[r2SCAN+rVV10] Ruddlesden-Popper Sr₄Ti₃O₁₀ with 2 La_Sr + 2 Sc_Ti in a supercell of 2 formula units, lowest arrangement found, stress-free, space group P1 (remark: not checked against measurements; the Ruddlesden-Popper cell can't hold tilts that may lower it): average Sr bond length = 2.678 angstrom, minimum bond length around Sr = 2.424 angstrom, effective co-ordination number of strontium = 8.7, max. Sr displacement from ideal site = 0.12 angstrom, average La bond length = 2.609 angstrom, minimum bond length around La = 2.415 angstrom